Computed values

At the DFT (PBEsol) level, wurtzite AlN with Sc on 50% of the cation sites, with the dopants confined to every second basal plane (stress-free, Al24Sc24N48 cell) shows a basal-plane static dielectric constant at fixed strain of 11.11 and a static relative permittivity ε$_{r}$ along c at constant strain of 13.40.
According to DFT-LDA, wurtzite AlN with Zn on 25% of the cation sites and Si on 25% of the cation sites (stress-free, one quasi-random Al24Zn12Si12N48 cell) has a basal-plane static dielectric constant at fixed strain of 9.22 and a static relative permittivity ε$_{r}$ along c at constant strain of 10.21.
At the DFT (PBEsol) level, wurtzite GaN with Ca on 8.33% of the cation sites and Ti on 8.33% of the cation sites (stress-free, one quasi-random Ga40Ca4Ti4N48 cell) (remark: not checked against measurements) shows a basal-plane static dielectric constant at fixed strain of 11.37 and a static relative permittivity ε$_{r}$ along c at constant strain of 13.94.
According to HSE06 hybrid DFT, wurtzite Al0.75Sc0.25N with Si on 6.25% of the cation sites and compensating vacancies on 2.08% of the cation sites (stress-free, one quasi-random Al32Sc12Si3N48 cell) has a basal-plane static dielectric constant at fixed strain of 9.10 and a static relative permittivity ε$_{r}$ along c at constant strain of 12.07.
At the DFT-LDA level, oxygen-doped wurtzite AlN (6.25% of the anion sites) with 2.08% compensating cation vacancies ((0001)-oriented film, +3% biaxial strain, Al$_{47}$N$_{45}$O$_{3}$ supercell) (remark: not checked against measurements) shows a basal-plane static dielectric constant at fixed strain of 8.34 and a static relative permittivity ε$_{r}$ along c at constant strain of 10.93.
According to r2SCAN meta-GGA, wz-GaN:Ca,Sn with 25% Ca and 25% Sn as percentages of all cation sites (σ = 0, single SQS configuration, Ga$_{24}$Ca$_{12}$Sn$_{12}$N$_{48}$) (remark: not checked against measurements; the gap is narrow, which makes responses unsure) has a basal-plane static dielectric constant at fixed strain of 11.67 and a static relative permittivity ε$_{r}$ along c at constant strain of 13.06.
According to r2SCAN meta-GGA, Sc-doped wurtzite GaN with Sc on 41.7% of cation sites ((0001) film, -1% biaxial strain, one Ga$_{28}$Sc$_{20}$N$_{48}$ SQS) (remark: not checked against measurements) has a basal-plane static dielectric constant at fixed strain of 10.77 and a static relative permittivity ε$_{r}$ along c at constant strain of 13.08.
According to r2SCAN meta-GGA, wz-AlN:Sr,Zr with 25% Sr and 25% Zr as percentages of all cation sites (σ = 0, single SQS configuration, Al$_{24}$Sr$_{12}$Zr$_{12}$N$_{48}$) has a basal-plane static dielectric constant at fixed strain of 12.80 and a static relative permittivity ε$_{r}$ along c at constant strain of 15.98.
At the DFT (PBEsol) level, wz-AlN:Mg,Si with 8.33% Mg and 8.33% Si as percentages of all cation sites ((0001) film, +3% biaxial strain, one Al$_{40}$Mg$_{4}$Si$_{4}$N$_{48}$ SQS) (remark: not checked against measurements) shows a basal-plane static dielectric constant at fixed strain of 9.12 and a static relative permittivity ε$_{r}$ along c at constant strain of 10.78.
According to DFT (PBEsol), wz-AlN:In,Y with 8.33% In and 8.33% Y as percentages of all cation sites (σ = 0, single SQS configuration, Al$_{40}$In$_{4}$Y$_{4}$N$_{48}$) has a basal-plane static dielectric constant at fixed strain of 9.33 and a static relative permittivity ε$_{r}$ along c at constant strain of 11.14.
According to r²SCAN+rVV10, wurtzite AlN with Hf on 4.17% of the cation sites and C on 4.17% of the anion sites (stress-free, one quasi-random Al46Hf2C2N46 cell) has a basal-plane static dielectric constant at fixed strain of 8.17 and a static relative permittivity ε$_{r}$ along c at constant strain of 11.14.
According to DFT (PBEsol), Er-doped wurtzite AlN with Er on 50% of cation sites (σ = 0, single SQS configuration, Al$_{24}$Er$_{24}$N$_{48}$) has a basal-plane static dielectric constant at fixed strain of 11.24 and a static relative permittivity ε$_{r}$ along c at constant strain of 15.72.
According to r²SCAN+rVV10, wurtzite AlN with Hf on 6.25% of the cation sites and compensating vacancies on 2.08% of the cation sites ((0001) film at -2% biaxial strain, one quasi-random Al44Hf3N48 cell) (remark: not checked against measurements) has a basal-plane static dielectric constant at fixed strain of 8.04 and a static relative permittivity ε$_{r}$ along c at constant strain of 9.62.
According to DFT-LDA, wurtzite-type ZnO with Mg substituting 25% of the cations in c-axis-oriented columns (Zn$_{36}$Mg$_{12}$O$_{48}$ cell at its equilibrium lattice parameters) (remark: not checked against measurements) has a basal-plane static dielectric constant at fixed strain of 7.93 and a static relative permittivity ε$_{r}$ along c at constant strain of 8.77.
At the r²SCAN+rVV10 level, wz-ZnO:Na,Ga with 8.33% Na and 8.33% Ga as percentages of all cation sites (σ = 0, single SQS configuration, Zn$_{40}$Na$_{4}$Ga$_{4}$O$_{48}$) (remark: not checked against measurements) shows a basal-plane static dielectric constant at fixed strain of 8.76 and a static relative permittivity ε$_{r}$ along c at constant strain of 9.68.
According to DFT (PBEsol), Sc-doped wurtzite GaN with Sc on 16.7% of cation sites ((0001) film, -1% biaxial strain, one Ga$_{40}$Sc$_{8}$N$_{48}$ SQS) (remark: not checked against measurements) has a basal-plane static dielectric constant at fixed strain of 10.48 and a static relative permittivity ε$_{r}$ along c at constant strain of 12.03.